Calculated properties

hexagonal InPdPtLa (space group P63mc, #186) | HSE06 hybrid DFT | calculated Eg: 0.00 eV
YbMn2Ge2 (space group I4/mmm), (100) surface, 7.8 Å film | HSE06 hybrid DFT | density of states within about 0.2 eV of the Fermi energy: 0.384 states/eV per atom | spin polarisation in the vicinity of the Fermi level: 20.90 % | largest on-site spin moment: 3.700 Bohr magnetons